Simulation summary

[r²SCAN] NdP3O9 in C2221: nearest-neighbour P–O distance = 1.48 Å, nearest-neighbour Nd–O distance = 2.38 Å
[r2SCAN+U] NiTi2O5 in Cmcm: Ni-projected mean phonon frequency = 210 cm-1, Ti-projected mean phonon frequency = 313 cm-1, O-projected mean phonon frequency = 439 cm-1
[HSE06 with spin–orbit coupling] 1:2 ordered perovskite Ba3CaNb2O9, mobile holes (h⁺): thermopower S with 1e+18 carriers/cm³ at 900 K = 844 μV K⁻¹, thermopower S with 1e+19 carriers/cm³ at 900 K = 645 μV K⁻¹, thermopower S with 1e+20 carriers/cm³ at 900 K = 447 μV K⁻¹, thermopower S with 1e+21 carriers/cm³ at 900 K = 248 μV K⁻¹
[r2SCAN with spin–orbit coupling] Bi2Te3 in P-3m1, holes (remark: The undoped crystal's own electrons and holes change the coefficient by 10 μV/K or more up to 10¹⁹ per cm³ at 300 K, up to 10²⁰ at 600 K and up to 10²⁰ at 900 K, and the second set's often at heavier doping and lower temperature too. Those values, of which some even have their sign reversed, hang on the gap, and on giving electrons and holes the same relaxation time. r2SCAN usually makes a gap too narrow. HSE06 gives these bands a gap of 0.11 eV): maximum power factor divided by relaxation time at 300 K = 11 ×10¹⁰ W/(m K² s), maximum power factor divided by relaxation time at 600 K = 30 ×10¹⁰ W/(m K² s), maximum power factor divided by relaxation time at 900 K = 56 ×10¹⁰ W/(m K² s)